Task: estimate the DFT-r2SCAN result for Sc2NiC2 [P4/mbm].
Answer: ΔEf -0.41 eV/atom